Relaxed structures from a DFT study of the gas-phase protolysis Nb(CH3O)5 + N2H4 → Nb(NH2NH)(CH3O)4 + CH3OH

They can include metastable forms and fragments. Learned potentials proposed many of the starting structures.

A free molecule (4 C, 15 H, 2 N, 1 Nb and 4 O atoms, singlet), relaxed in ωB97X-D3(BJ):
26
pbc="F F F"
Nb -0.311 0.045 -0.346
C -0.4 3.042 0.213
H 0.666 2.934 0.478
H -0.973 3.255 1.132
H -0.514 3.899 -0.473
O -0.883 1.874 -0.406
C 2.131 0.345 1.573
H 1.565 -0.271 2.293
H 3.052 -0.196 1.289
H 2.427 1.289 2.065
O 1.352 0.612 0.443
C -1.511 -1.708 1.846
H -2.491 -1.199 1.859
H -1.607 -2.632 1.249
H -1.26 -1.996 2.882
O -0.502 -0.872 1.343
C 2.059 -1.209 -1.78
H 2.267 -2.13 -1.205
H 2.688 -0.398 -1.376
H 2.339 -1.388 -2.832
O 0.695 -0.871 -1.709
N -2.068 -0.789 -0.791
H -2.79 -1.492 -0.774
N -1.848 -0.113 -1.992
H -2.481 0.653 -2.188
H -1.601 -0.684 -2.793

The reactants' complex (5 C, 19 H, 2 N, 1 Nb and 5 O atoms, singlet), relaxed in ωB97X-D3(BJ):
32
pbc="F F F"
Nb 0.036 0.445 -0.499
C -2.481 1.887 0.781
H -2.474 1.257 1.688
H -2.293 2.936 1.075
H -3.485 1.835 0.325
O -1.513 1.464 -0.134
C 0.171 -0.868 -3.202
H -0.069 -0.61 -4.247
H -0.383 -1.782 -2.924
H 1.252 -1.08 -3.123
O -0.188 0.198 -2.358
C 2.611 2.168 -0.209
H 3.16 1.211 -0.125
H 2.796 2.771 0.7
H 3.016 2.728 -1.071
O 1.244 1.937 -0.384
C 1.862 -1.968 0.212
H 1.001 -2.639 0.049
H 2.748 -2.382 -0.3
H 2.083 -1.953 1.299
O 1.594 -0.682 -0.265
C -2.276 -1.449 -0.305
H -2.493 -2.532 -0.264
H -2.534 -1.085 -1.317
H -2.943 -0.94 0.414
O -0.92 -1.224 0.002
N 0.295 0.569 1.89
H 1.292 0.404 1.998
H 0.096 1.517 2.191
N -0.503 -0.339 2.647
H -0.719 -1.106 2.012
H 0.015 -0.688 3.446
